Si(100)-(2×1) passivated with one H per dimer atom (two per dimer), etch step (*Si)2(*SiH)SiH + Br2(g) → (*Si)2SiHBr + *SiHBr (Br2 breaking the Si-Si dimer bond), 1.18 nm² supercell; r2SCAN+rVV10; length of the new Si-Br bond in the product (shorter of two): 2.23 Å; length of the new Si-Br bond in the product (longer of two): 2.23 Å
amorphous In-Ga-Zn oxide (In:Ga:Zn = 3:1:1), In atom (bonded to 5 O; 3.89 Å from the defect) at interstitial H (charge +1; as a hydroxyl; nearest metals In at 2.6 Å, In at 2.7 Å, Zn at 2.9 Å, In at 2.9 Å and In at 3.1 Å); HSE06 on r2SCAN geometries (remark: such values missed their lab check, which had only other elements; a learned potential made the glass); C_Q (e²qQ/h) of ¹¹⁵In: -213 MHz